Simulation summary

DFT (r2SCAN) predicts that charge-compensated Gd-doped tetragonal ZrO2 (P42/nmc) with Gd on 12.5% of cation sites and vacancies on 3.12% of O sites (epitaxial constraint: polar phase (001), biaxial strain -2%, orientation of lowest energy for this phase, 1 SQS, Zr28Gd4O62) (remark: the same calculation in r2SCAN+rVV10 missed its lab check; the tetragonal cell has distorted in this method) has an energy difference with respect to the film in the monoclinic phase of -27.3 meV per formula unit.
r2SCAN+rVV10 predicts that tetragonal HfO2:Al,Nb (P42/nmc, 6.25% Al and 6.25% Nb relative to all cations) (epitaxial constraint: polar phase (001), biaxial strain +2%, orientation of lowest energy for this phase, 1 SQS, Hf28Al2Nb2O64) (remark: this method missed its lab check; the tetragonal cell is distorted, and is tetragonal only on average) has an energy difference with respect to the film in the monoclinic phase of 84.4 meV per formula unit.
DFT (LDA) predicts that antipolar orthorhombic (Pbca) Hf0.5Zr0.5O2 with La on 12.5% of the cation sites and compensating vacancies on 3.12% of the O sites (clamped to the polar phase's (001) plane at -2% biaxial strain, in its own lowest orientation, one quasi-random Hf14Zr14La4O62 cell) (remark: not checked against measurements) has an energy difference with respect to the film in the monoclinic phase of -50.1 meV per formula unit.